Experiment gives GeS2 (phase not stated) a band gap of 3.4 eV.
Q: What does hybrid DFT (HSE06) give for GeS$_{2}$ (germanium disulfide) [Pnnm]?
A: The calculated bandgap is 0.7 eV.

Task: estimate the DFT (r2SCAN) result for CaLaTi4Ir6 [I4/mmm].
Answer: atomic volume 17 Å^3/atom

Q: What does DFT (r2SCAN) give for Bi$_{2}$In$_{3}$ [C2/m]?
A: The calculated bandgap is 0.0 eV.

Task: estimate the r²SCAN+rVV10 result for Ni$_{3}$Mg$_{2}$Si Laves phase.
Answer: density of states within about 0.2 eV of the Fermi energy 0.376 states/eV per atom

Q: What does DFT-PBEsol give for NiNbSi [P4/nmm]?
A: The ΔE$_{f}$ is -0.8 eV/atom.

Task: estimate the BEEF-vdW result for BaSnPbO3 [Cc].
Answer: m$_{e}$* 0.86 m0

Q: What does HISS give for NiCoF$_{2}$Br$_{2}$ [Pm]?
A: The maximum local spin moment is 2.691 Bohr magnetons.

Task: estimate the hybrid DFT (HSE06) result for Al$_{4}$N$_{3}$P [P3m1] (P = 12 GPa).
Answer: calculated bandgap 0.0 eV

Task: estimate the OFR2 result for In$_{5}$Mg$_{3}$Ni$_{4}$ [P$\bar{4}$3m].
Answer: atomic volume 19 Å^3/atom

Q: What does hybrid DFT (HSE06) give for Ge3S5Te [P31m]?
A: The calculated bandgap is 0.8 eV.

Task: estimate the HSE06+D3(BJ) result for Pt$_{2}$SnS$_{4}$Se$_{2}$ [P3m1].
Answer: m$_{e}$* 0.54 m0

Q: What does MACE-MPA-0 (machine-learned potential) give for Ba2ZrTiN4 [P4mm]?
A: The bulk modulus B is 98 GPa.

Q: What does DFT (r2SCAN) give for NbCuAg [P63/mmc]?
A: The density is 9.556 g/cm³, the mean nearest-neighbour distance is 2.605 Å, the length of lattice vector a is 4.488 Å, the c lattice constant is 5.267 Å, the average distance d$_{avg}$ from Cu to the 11 nearest atoms is 2.771 Å and the average distance d$_{avg}$ from Ag to the 11 nearest atoms is 2.771 Å.

As measured, SiS2 (Ibam) has a cohesive energy of 4.21 eV per atom (heats of formation).
Q: What does AFQMC give for orthorhombic silicon disulfide [Ibam]?
A: The cohesive energy E$_{c}$ is 4.369 eV/atom.

Q: What does DFT (r2SCAN) give for NaMg2AlS4 [I-42m] (-1.2% biaxial strain in the (100) plane)?
A: The atomic volume is 22 Å^3/atom.

Q: What does r²SCAN+SOC give for Rh$_{2}$BaGeAs [I4mm] (biaxial ε$_{∥}$ = +3%, (001) plane)?
A: The density of states within about 0.2 eV of the Fermi energy is 0.580 states/eV per atom, the total energy per atom referenced to zero strain is 17.37 meV per atom and the average in-plane stress (tensile positive) is 3.761 GPa.